Calculated properties

1. amorphous InGaZnO4, O atom (bonded to 2 In, 1 Ga and 1 Zn at 1.86 to 2.34 Å), defect-free, melt-quenched sample 1: HSE06 on r²SCAN geometries (remark: such values missed their lab check; a learned potential made the glass) ¹⁷O quadrupolar coupling constant C_Q -3.25 MHz